Sc2InAl2N5 in C2/m / PET-OMAD-S (machine-learned potential) / frequency of the lowest Γ-point optical mode (negative values denote imaginary frequencies): 142.2 cm⁻¹